Calculated properties

Crystal & System & Functional & Remark & Fraction of the band's vibrational character from the assigned motion [%] \\
\hline
amorphous SiO$_2$ with 4.1 OH/nm² & band of the bend of OH bonded to Si (the higher in wavenumber of 2 such; one mode per cell) at the reacting site before the step O-SiHCl2* + H2O → O-SiHCl(OH)* + HCl (earlier: SiHCl3 binds at O-H and loses Cl as HCl), cell area 1.5 nm² & r2SCAN+rVV10 & one small patch, and a learned potential made the glass & 79 \\